DFT results

At the PBEsol level, VIr3 [Pm-3m] shows a minimum optical phonon frequency ω_min at the Γ point (imaginary modes negative) of 123.6 cm^-1.
According to PBEsol, RbBiS2 [R-3m] has a B0 of 42 GPa.